Calculated properties

We ran PBEsol on IrPt (space group I41/amd) and found that its phonon-limited resistivity at 300 K is 7.2 μΩ cm.

We ran PBEsol on Ti2WNi (space group P4/mmm) and found that its elastic constant C13 is 126.8 GPa, its elastic constant C33 is 278.5 GPa, its elastic constant C44 is 64.09 GPa, its Drude plasma energy (mean over directions) is 4.796 eV, its Drude plasma energy (in the basal plane) is 5.135 eV and its Drude plasma energy (along c) is 4.034 eV.

When Y2CuTe (yttrium copper telluride) (space group #160) is calculated with PBEsol, the volume is 25.7 Å³ per atom.

We ran HISS on the Sc-Ag-Zn compound ScAg2Zn (space group #225) and found that its bulk modulus is 91 GPa.

We ran r2SCAN on Al2BP2As (space group P3m1) (-1.5% biaxial strain in the (10-10) plane) (remark: without LO-TO splitting) and found that its highest zone-center phonon is 719 cm⁻¹.

When Ga5Al2P3Sb4 (space group R3m) (+3% biaxial strain in the (0001) plane) is calculated with HSE12s+SOC, the calculated band gap is 0.00 eV.

When Cu2GeS2Se (space group Imm2) (-1% biaxial strain in the (001) plane) is calculated with r2SCAN, the volume is 19.2 Å³ per atom.

When HfSnPtS6 (hafnium tin platinum sulfide) (space group #149) is calculated with r2SCANh, the calculated band gap is 2.20 eV.

We ran PBEsol on Sr2IrRuFe2Sn4 (space group #21) (fixed Sr2IrRuFe2Ge4 cell) (remark: without LO-TO splitting) and found that its highest zone-center phonon is 321 cm⁻¹.

When RbKH2Cl4 (space group #97) is calculated with r2SCAN, the static dielectric constant is 8.4.

We ran LDA on Ag2In2SeS3 (space group #5) and found that its calculated band gap is 0.16 eV.

When Nb8AsP7 (space group #35) (+1.6% equibiaxial strain in (010)) is calculated with r2SCAN, the volume is 16.5 Å³ per atom.